First-principles data

Crystal & Case & Functional & Remark & Log10 of the equilibrium fractional coverage by the intact molecule, ignoring reactions (250 °C) \\
\hline
amorphous HfO2 with 6.7 OH per nm² & tetrakis(ethylmethylamido)hafnium adsorbed, 1.19 nm² cell, gas at 10 Pa & transition-state theory on ωB97M-V//r²SCAN+rVV10 & not checked against measurements; crowded by its periodic images; includes a rearrangement of the surface; one patch of a glass that a learned potential made & 0.0 \\
methylated amorphous SiO2 (a model of SiOCH), with 2.8 Si-CH3 and 1.4 OH per nm², carrying the product of O-H* + Ru(acac)2(CO)2 → O-Ru(acac)(CO)2* + Hacac & H2 adsorbed, A = 1.45 nm², P = 10 Pa & transition-state theory on r²SCAN+rVV10 & not checked against measurements; one patch of a glass that a learned potential made; the slab may have a lower form & -6.2 \\
bare ruthenium(0001) & bis(hexafluoroacetylacetonato)copper adsorbed on a full inhibitor layer of (dimethylamino)trimethylsilane (bound by SiMe3(NMe2) → SiC5H14N* + ½ H2; 1.9 per nm²), A = 1.57 nm², P = 10 Pa & transition-state theory on rev-vdW-DF2//r²SCAN+rVV10 & not checked against measurements; the adsorbed precursor is ionized, so this holds only at about one per cell; with estimated vibrations & -4.2 \\
a-Al2O3 slab with 7.2 surface OH per nm² & isopropoxodimethylaluminium adsorbed on a full inhibitor layer of (dimethylamino)trimethylsilane (bound by SiMe3(NMe2) + H* → SiC3H9* + C2H7N; 2.7 per nm²), A = 1.11 nm², P = 10 Pa & transition-state theory on rev-vdW-DF2//r²SCAN+rVV10 & not checked against measurements; one patch of a glass that a learned potential made; the slab has a lower form; with estimated vibrations & -7.8 \\